crystal, space group, method, compression modulus [GPa]
VCuPd2, I-4m2, PBEsol, 198
ordered Sn0.25Ge0.375Si0.375, #38, GFN1-xTB (tight binding), 72
Pt2Ta5, #139, PBEsol, 230
Co2PtNi5, #139, EAM (force field), 195
FePd, I41/amd, PET-OMat-S (machine-learned potential), 149
InAlO3, C2/m, MACE-MPA-0+D3(BJ) (machine-learned potential), 148
Ba4Au, Pm-3m, PBEsol, 16
B3Al4P3As4, #160, PBEsol, 94
Ga3Sr2Ba, #2, PET-OMAD-S (machine-learned potential), 26
Ru3ZrB, #221, SevenNet-0 (machine-learned potential), 238
Ag4SiGeTe6, Cm, PBEsol, 49
PbRaLi2Se4, #121, HISS, 33